Computed values

DFT-r2SCAN predicts that HgHo2O4 [C2/m, No. 12] (calculated at 300 K) has a phonon frequency below which 50% of the heat is carried of 42 cm-1 and a phonon frequency below which 90% of the heat is carried of 139 cm-1. DFT-r2SCAN predicts that half-Heusler PdSbSc (remark: signs depend on the cell's orientation) has an e14 of 0.15 C/m2. r2SCAN+rVV10 predicts that CoCsS3Tm [Cmcm, No. 63] has a mean on-site interatomic force constant (IFC) for Cs of 33 N/m, a mean on-site interatomic force constant (IFC) for Tm of 143 N/m, a mean on-site interatomic force constant (IFC) for Co of 139 N/m and a mean on-site interatomic force constant (IFC) for S of 119 N/m. DFT-r2SCAN predicts that FePS [P21/c, No. 14] has a high-frequency edge of the phonon DOS of 507 cm-1, a highest LO phonon frequency at Γ of 507 cm-1, a phonon band centre of 337 cm-1, a Debye temperature ΘD based on the mean phonon frequency ⟨ω⟩ of 647 K, a width of the widest forbidden frequency range between phonon bands of 0 cm-1 and a zero-point energy of 62.7 meV/atom. r2SCAN+U predicts that Ba3CrNb2O9 [P-3m1] has a root mean square atomic displacement (Ba, ∥ c, 298 K) of 0.072 Å, an rms thermal displacement of Ba atoms normal to the c axis at 298 K of 0.072 Å, a root mean square atomic displacement (Cr, ∥ c, 298 K) of 0.056 Å, an rms thermal displacement of Cr atoms normal to the c axis at 298 K of 0.055 Å, a root mean square atomic displacement (Nb, ∥ c, 298 K) of 0.052 Å and an rms thermal displacement of Nb atoms normal to the c axis at 298 K of 0.053 Å. r2SCAN+U predicts that Mn9O16Zn3 [P-4m2, No. 115] (calculated at 600 K) has a phonon frequency below which 50% of the heat is carried of 74 cm-1 and a phonon frequency below which 90% of the heat is carried of 262 cm-1. DFT-r2SCAN gives AgCs2F6Na [Fm-3m, No. 225] a per-axis rms displacement of Cs atoms from equilibrium at 298 K of 0.116 Å, a per-axis rms displacement of Na atoms from equilibrium at 298 K of 0.118 Å, a per-axis rms displacement of Ag atoms from equilibrium at 298 K of 0.088 Å and a per-axis rms displacement of F atoms from equilibrium at 298 K of 0.128 Å. DFT-r2SCAN predicts that BaSi2Sr [Amm2, No. 38] has a λep of 0.17, a share of the total EPC constant due to the three lowest-frequency phonon branches of 24 %, a superconducting transition temperature of 0.00 K, a Tc^aniso of 0.00 K, a renormalized Sommerfeld coefficient γ0(1 + λep) of 2.9 mJ/(K² mol of formula units) and a D(EF) including both spins of 0.27 per eV per atom. r2SCAN+rVV10 predicts that AgGaTe2 [P-4m2, No. 115] (calculated at 300 K) has a cubic anharmonic force as a percentage of the harmonic force at classical thermal displacements of 22, a percent 4-phonon contribution to τ⁻¹ of heat-carrying phonons of 27 and a percentage of lattice thermal conductivity from wave-like tunnelling of 3. r2SCAN+U and HSE06 predicts that HfIn2MnO6 [R3, No. 146] has a single-crystal elastic constant C15 of -0.6 GPa. DFT-r2SCAN gives TlCuPO4 [C2/c] (at 600 K) a κL of 0.76 W/(m K), a lattice thermal conductivity κ_pure of isotopically pure material of 0.76 W/(m K), a κL at 100 nm grain size of 0.74 W/(m K), a lattice thermal diffusivity of 0.31 mm²/s, a heat capacity at constant volume (Cv) of 2.47 MJ/(m³ K) and a heat-capacity-weighted anharmonic linewidth (% of frequency) of 7.8. r2SCAN+U+rVV10 gives Cl2Mn3O8Sr4 [I4/mmm, No. 139] (calculated at 600 K) a phonon frequency below which 50% of the heat is carried of 91 cm-1 and a phonon frequency below which 90% of the heat is carried of 334 cm-1. DFT-r2SCAN gives stannite-type Cu2MgS4Sn (calculated at 300 K) a median MFP of heat-carrying phonons of 130 nm, a median vg (heat carriers) of 2.5 km s⁻¹ and a median phonon lifetime (heat-carrying modes) of 45 ps. HSE06 + spin-orbit coupling predicts that holes in Zn2OS [I-42d] has a S (600 K, doping 1e+18 cm⁻³) of 701 μV/K, a S (600 K, doping 1e+19 cm⁻³) of 504 μV/K, a S (600 K, doping 1e+20 cm⁻³) of 312 μV/K and a S (600 K, doping 1e+21 cm⁻³) of 156 μV/K. DFT-r2SCAN gives α-AgF2 [Pbca] (at 300 K) a phonon frequency below which 50% of the heat is carried of 59 cm-1 and a phonon frequency below which 90% of the heat is carried of 301 cm-1. DFT-r2SCAN predicts that ScMo2O7F [P2/c] has a Sc rms displacement from equilibrium along a, ⟨u_a²⟩^(1/2), at 298 K of 0.064 Å, an rms displacement u_rms of Sc along [010] at T = 298 K of 0.072 Å, a root mean square atomic displacement (Sc, ∥ c, 298 K) of 0.073 Å, a Mo rms displacement from equilibrium along a, ⟨u_a²⟩^(1/2), at 298 K of 0.073 Å, an rms displacement u_rms of Mo along [010] at T = 298 K of 0.064 Å and a root mean square atomic displacement (Mo, ∥ c, 298 K) of 0.057 Å.